compound & space group & case & theory & result \\
\hline
orthorhombic ordered Ga$_{0.25}$Al$_{0.75}$P$_{0.5}$Sb$_{0.5}$ & Amm2 & -3% uniaxial strain along [001] & r2SCAN+D3(BJ) & atomic volume 24 Å^3/atom \\
BaGe7P12 & R-3 & -2% biaxial strain in the (0001) plane & r2SCAN meta-GGA & E$_{strain}$ 7.662 meV atom⁻¹; mean in-plane stress σ$_∥$ (positive = tensile) -2.832 GPa \\
monoclinic Ru$_4$NiGe$_5$ & C2/m & - & r2SCAN meta-GGA & lowest zone-center optical phonon frequency (negative if imaginary) 79.28 cm⁻¹ \\
monoclinic YFeIn & C2/m & - & DFT (PBEsol) & a-axis lattice constant 12.91 Å; b lattice parameter 3.809 Å; unit-cell edge length c 5.102 Å; theoretical density 7.060 g/cc; mean nearest-neighbour distance 2.508 Å; cell angle beta (conventional cell) 103.3 ° \\